At the transition-state theory on r2SCAN+rVV10 level, the etch step (*O)2Si(CH3)2 + HF(g) + HF(g) → (*O)SiF(CH3)2 + *OH + HF(g) (HF breaking the Si-O back bond, with a second HF as the proton's relay) on non-crystalline SiO2 carrying 4.1 Si-CH3 moieties per nm² (at the Si that starts bonded to O at 1.64, O at 1.65, C at 1.84 and C at 1.85 Å, whose 1.65 Å bond breaks, 1.45 nm² cell) (remark: this method missed its lab check on barriers; may include the release of crowding strain; one patch of a glass that a learned potential made; one site of one small amorphous model) shows a log10 of the forward rate constant (s⁻¹) at 25 °C, starting from the adsorbed reactant of -6.2, a log10 of the forward rate constant (s⁻¹) at 250 °C, starting from the adsorbed reactant of 1.3 and a log10 of the forward rate constant (s⁻¹) at 600 °C, starting from the adsorbed reactant of 5.2.
At the transition-state theory on r2SCAN+rVV10 level, the reaction PH2* → PH* + H* (decomposition of an adsorbed fragment; the group's H moves to a surface Ge atom that is two bonds from its site, and its P atom bonds to a surface Ge atom that is two bonds from its site) at the two atoms of one dimer (Ge-PH2 and Ge-H) on otherwise clean Si(001)-2×1, with its top layer of Ge (2.36 nm² cell) (remark: this method missed its lab check on barriers; a spin crossing wasn't calculated; a state with two lone dangling bonds may have a lower, spin-polarized form) shows a log10(k/s⁻¹) at 400 °C of 4.5, a log10(k/s⁻¹) at 600 °C of 6.4, a log10(k/s⁻¹) at 800 °C of 7.6 and a log10(k/s⁻¹) at 1000 °C of 8.4.
At the transition-state theory on RPBE//r2SCAN+rVV10 level, the reaction NH2* → NH* + H* (decomposition of an adsorbed fragment; the group's H moves to a surface C atom that is bonded to its site) at two bonded surface atoms (Si-NH2 and bare C) on otherwise H-covered 4H-SiC(11-20) (1.07 nm² cell) (remark: r2SCAN+rVV10 missed its lab check on barriers) shows a log10(k/s⁻¹) at 1100 °C of 5.5, a log10(k/s⁻¹) at 1350 °C of 6.7 and a log10(k/s⁻¹) at 1600 °C of 7.5.
According to transition-state theory on r2SCAN+rVV10, the reaction O-H* + SiPh(OMe)3 → O-SiPh(OMe)2* + MeOH (first ligand exchange) on hydroxylated α-Al2O3(0001), with 15.3 bridging OH per nm² (1.37 nm² cell) (remark: this method missed its lab check on barriers; a higher saddle may lie on the way) has a base-10 logarithm of the rate constant (s⁻¹) at 100 °C, with the adsorbed state as the initial state of -3.5, a base-10 logarithm of the rate constant (s⁻¹) at 200 °C, with the adsorbed state as the initial state of -0.2, a base-10 logarithm of the rate constant (s⁻¹) at 300 °C, with the adsorbed state as the initial state of 2.0 and a base-10 logarithm of the rate constant (s⁻¹) at 400 °C, with the adsorbed state as the initial state of 3.5.
At the transition-state theory on rev-vdW-DF2//r2SCAN+rVV10 level, the reaction Si2H6(g) → Si2H5* + H* (dissociative adsorption) at the two atoms of one dimer (bare Si and bare Si) on Si(001)-(2×1):Br surface, apart from the reacting sites (2.36 nm² cell) (remark: r2SCAN+rVV10 missed its lab check on barriers) shows a base-10 logarithm of the rate constant (s⁻¹) at 800 °C, with the adsorbed state as the initial state of 11.4 and a base-10 logarithm of the rate constant (s⁻¹) at 1000 °C, with the adsorbed state as the initial state of 11.5.
At the transition-state theory on RPBE//r2SCAN+rVV10 level, the reaction O-H* + MoO2Cl2 → O-MoO2Cl* + HCl (first ligand exchange) on hydroxylated bixbyite Y2O3(111), with 3.1 bridging OH per nm² (1.94 nm² cell) (remark: r2SCAN+rVV10 missed its lab check on barriers; a higher saddle may lie on the way; a lower path may exist) shows a base-10 logarithm of the rate constant (s⁻¹) at 100 °C, with the adsorbed state as the initial state of -4.4, a base-10 logarithm of the rate constant (s⁻¹) at 200 °C, with the adsorbed state as the initial state of -0.6, a base-10 logarithm of the rate constant (s⁻¹) at 300 °C, with the adsorbed state as the initial state of 1.8 and a base-10 logarithm of the rate constant (s⁻¹) at 400 °C, with the adsorbed state as the initial state of 3.5.
At the transition-state theory on ωB97M-V//r2SCAN+rVV10 level, the reaction O-H* + Si(nPr)(OMe)3 → O-Si(nPr)(OMe)2* + MeOH (first ligand exchange) on m-HfO2(-111) surface with mixed hydroxylation, 2.3 bridging and 2.3 terminal OH per nm² (1.31 nm² cell) (remark: r2SCAN+rVV10 missed its lab check on barriers; a lower path may exist) shows a base-10 logarithm of the rate constant (s⁻¹) at 100 °C, with the adsorbed state as the initial state of 3.7, a base-10 logarithm of the rate constant (s⁻¹) at 200 °C, with the adsorbed state as the initial state of 5.7, a base-10 logarithm of the rate constant (s⁻¹) at 300 °C, with the adsorbed state as the initial state of 7.1 and a base-10 logarithm of the rate constant (s⁻¹) at 400 °C, with the adsorbed state as the initial state of 8.0.
According to transition-state theory on HSE06-D3(BJ)//r2SCAN+rVV10, the reaction Ge (adatom) + In (top layer) → Ge (top layer) + In (adatom) (an adatom's exchange into the top layer) on bare InN(11-20) surface (1.40 nm² cell) (remark: not checked against measurements) has a log10(k/s⁻¹) at 400 °C of 7.0, a log10(k/s⁻¹) at 550 °C of 8.0 and a log10(k/s⁻¹) at 700 °C of 8.8.
According to transition-state theory on rev-vdW-DF2//r2SCAN+rVV10, the reaction AsH3(g) → AsH2* + H* (dissociative adsorption; AsH2 goes to the Si atom and H to the Ge atom) at the two atoms of one dimer (bare Si and bare Ge) on clean Si0.75Ge0.25(001)-2×1, strained to the lattice of Si (−1.0%) (2.36 nm² cell) (remark: r2SCAN+rVV10 missed its lab check on barriers; one random arrangement of the alloy) has a base-10 logarithm of the rate constant (s⁻¹) at 800 °C, with the adsorbed state as the initial state of 9.6 and a base-10 logarithm of the rate constant (s⁻¹) at 1000 °C, with the adsorbed state as the initial state of 10.1.
At the transition-state theory on ωB97M-V//r2SCAN+rVV10 level, the reaction In(CH3)2* → InCH3* + CH3* (decomposition of an adsorbed fragment; the group's CH3 moves to a surface Ga atom that is three or more bonds from its site, and its In atom bonds to a surface N atom that is two bonds from its site) at two bonded surface atoms (Ga-H and N-In(CH3)2) on otherwise unpassivated GaN(10-10) surface (1.32 nm² cell) (remark: r2SCAN+rVV10 missed its lab check on barriers; the surface rearranged as it relaxed) shows a log10(k/s⁻¹) at 700 °C of 11.4, a log10(k/s⁻¹) at 900 °C of 11.6 and a log10(k/s⁻¹) at 1100 °C of 11.7.
At the transition-state theory on r2SCAN+rVV10 level, the reaction P (second layer) + Si (top layer) → P (top layer) + Si (second layer) (direct exchange between the top two layers; the two bonded atoms swap places directly, with no adatom or vacancy to help) on clean Si(001)-(2×1) (2.36 nm² cell) (remark: not checked against measurements; a bare dimer is flat rather than buckled in some state; its electronic state is in doubt) shows a log10(k/s⁻¹) at 400 °C of 2.7, a log10(k/s⁻¹) at 600 °C of 5.2, a log10(k/s⁻¹) at 800 °C of 6.7 and a log10(k/s⁻¹) at 1000 °C of 7.7.
According to transition-state theory on HSE06-D3(BJ)//r2SCAN+rVV10, the etch step (*Ge)2(*GeH)GeF + HF(g) + HF(g) → (*Ge)2GeF2 + *GeH2 + HF(g) (HF breaking the Ge-Ge dimer bond, with a second HF as the proton's relay) on Ge(100)-2×1 with the dangling bond of every dimer atom saturated by one H (1.28 nm² cell) (remark: r2SCAN+rVV10 missed its lab check on barriers; a higher saddle may lie on the way) has a log10 of the forward rate constant (s⁻¹) at 25 °C, starting from the adsorbed reactant of -15.6, a log10 of the forward rate constant (s⁻¹) at 250 °C, starting from the adsorbed reactant of -3.6 and a log10 of the forward rate constant (s⁻¹) at 600 °C, starting from the adsorbed reactant of 2.8.
At the transition-state theory on RPBE//r2SCAN+rVV10 level, the reaction MoO2Cl* → MoO2* + Cl* (further dissociation; following MoO2Cl2 → MoO2Cl* + Cl*; the grafted Mo is bonded to four Co of the surface) on pristine Co(0001) surface (0.84 nm² cell) (remark: not checked against measurements) shows a log10(k/s⁻¹) at 100 °C of 1.6, a log10(k/s⁻¹) at 200 °C of 4.0, a log10(k/s⁻¹) at 300 °C of 5.5 and a log10(k/s⁻¹) at 400 °C of 6.5.
At the transition-state theory on r2SCAN+rVV10 level, the reaction H* + Cl* → HCl(g) (recombinative desorption) at the two atoms of one dimer (Ge-H and Sn-Cl) on otherwise H-covered Ge(001)-2×1 (2.56 nm² cell) (remark: this method missed its lab check on barriers; the products lie above the transition state) shows a log10(k/s⁻¹) at 300 °C of -1.5, a log10(k/s⁻¹) at 400 °C of 0.6 and a log10(k/s⁻¹) at 500 °C of 2.2.
At the transition-state theory on r2SCAN+rVV10 level, the reaction In (second layer) + Si (top layer) → In (top layer) + Si (second layer) (direct exchange between the top two layers; the two bonded atoms swap places directly, with no adatom or vacancy to help) on clean Si(001)-2×1 at an in-plane strain of +1.5% (2.44 nm² cell) (remark: not checked against measurements) shows a log10(k/s⁻¹) at 400 °C of 4.2, a log10(k/s⁻¹) at 600 °C of 6.3, a log10(k/s⁻¹) at 800 °C of 7.6 and a log10(k/s⁻¹) at 1000 °C of 8.5.
According to transition-state theory on rev-vdW-DF2//r2SCAN+rVV10, the ligand transfer O* + NbF5 → O-NbF4* + F*, which hands F to a top Ti atom (originally bonded to 5 O) on bare anatase TiO2(101) (1.55 nm² cell) (remark: not checked against measurements; a higher saddle may lie on the way) has a base-10 logarithm of the forward rate constant in s⁻¹ at 150 °C, with the adsorbed state as the initial state of 7.2, a base-10 logarithm of the forward rate constant in s⁻¹ at 250 °C, with the adsorbed state as the initial state of 8.2 and a base-10 logarithm of the forward rate constant in s⁻¹ at 350 °C, with the adsorbed state as the initial state of 8.9.
At the transition-state theory on HSE06-D3(BJ)//r2SCAN+rVV10 level, the reaction N-AlCl2* + NH3 → N-AlCl(NH2)* + HCl (co-reactant's ligand exchange; following N-H* + AlCl3 → N-AlCl2* + HCl; the grafted Al is bonded to one N and two NH2 of the surface) on β-Si3N4(0001) bearing 6.0 NH2 groups and 6.0 NH groups per nm² (1.50 nm² cell) (remark: r2SCAN+rVV10 missed its lab check on barriers; the products lie above the transition state) shows a log10 k_int (k_int in s⁻¹, from an intermediate) at 300 °C of 5.7 and a log10 k_int (k_int in s⁻¹, from an intermediate) at 400 °C of 6.8.